First-principles data

We ran r²SCAN on InPoBr (Pmmn) and found that its volume is 35.1 Å³/atom.